We ran PBE on a (110) slab of HfTiSi$_4$ (hafnium titanium silicide) [F222] (8.5 Å slab) and found that its workfunction is 4.09 eV. We ran PBE on a sheet of TaS$_2$ (tantalum sulfide) and found that its workfunction is 5.06 eV. When a (10$\bar{1}$0) slab of TiNbC$_2$ (titanium niobium carbide) [R$\bar{3}$m] (3.6 Å slab) is calculated with PBE, the workfunction is 3.60 eV. We ran WC on a (010) slab of intermetallic NbWMo$_2$ [Cmm2] (6.8 Å slab) and found that its workfunction is 4.50 eV. We ran optB88-vdW on a (0001) slab of intermetallic FeCo$_2$ [P$\bar{3}$m1] (6.2 Å slab) and found that its workfunction is 5.14 eV. We ran LDA on the (0001) surface of MoSn2 [P6222] (4.9 Å film) and found that its workfunction is 4.64 eV. When a (001) slab of epsilon-CoSi (4.4 Å slab) is calculated with PBE, the workfunction is 4.63 eV. Measurements on CoSi (P213) find a work function of 4.87 eV (polycrystal). When a (010) film of WGeSi (about 8 Å thick ({001} on the underlying tetragonal axes), with Pd for the outermost Ge) is calculated with PBE, the workfunction is 4.37 eV.